Computed values

r2SCAN+rVV10 predicts that the reaction Ga* + 3 F* + 2 CO(g) → Ga vacancy + GaF3(CO)2(g) at a top Ga atom (originally bonded to 5 F) on 5-coordinated surface site of GaF3 (01-12) (cell area 2.01 nm²) (remark: not checked against measurements) has an overall reaction energy per atom removed of 3.75 eV.
r²SCAN gives a Ga atom (bonded to 4 O; 2.65 Å from the defect) at an O vacancy (charge +2; the missing O was bonded to 2 In, 1 Ga and 1 Zn; nearest metals In at 2.0 Å, Zn at 2.0 Å, In at 2.4 Å, Ga at 2.6 Å and Ga at 3.6 Å) in amorphous In-Ga-Zn oxide (In:Ga:Zn = 2:3:1) (remark: not checked against measurements; a learned potential made the glass; without the cell's charged background, about 0.2 eV higher per unit of positive charge; with the core hole its sign may differ) an initial-state Ga 1s binding-energy shift (relative to its element's mean in the defect-free film) of 0.38 eV and an initial-state Ga 1s binding-energy shift (relative to the same atom without the defect) of 0.14 eV.
G0W0@ωB97X-D3(BJ)//ωB97X-D3(BJ) predicts that gaseous ZnFBr (name: bromofluorozinc) (remark: not checked against measurements) has a binding energy of occupied level 8 (counted from the highest, with levels of like energy grouped) of 35.1 eV.
LAK on r2SCAN geometries predicts that AlP (F-43m) with Mg on 3.12% of the Al sites (7.6×10²⁰ cm⁻³) (periodic array of neutral dopants, at the undoped r2SCAN lattice, no spin-orbit coupling) (remark: the same calculation in HSE06 missed its lab check) has an optical effective mass of the holes of 0.729 m_e and a unscreened plasma energy of 1.20 eV.